DFT results

Within r2SCAN on HSE06 geometries, the (Ga$_\text{In}$–F$_\text{i}$) defect complex in bixbyite In$_2$O$_3$ (Ia$\bar{3}$) (charge 0, spin 1/2, on the In site with 6 O at a mean 2.18 Å, about C1 symmetry, nucleus: In with 6 O at 2.13 to 2.24 Å, 3.47 Å from the atom with the most spin) (remark: the isotropic part lacks core polarization) is found to have an isotropic hyperfine coupling constant a$_{iso}$ for ¹¹⁵In of -22.0 MHz and an anisotropic ¹¹⁵In hyperfine interaction constant b (A∥ = a + 2b) of -0.72 MHz.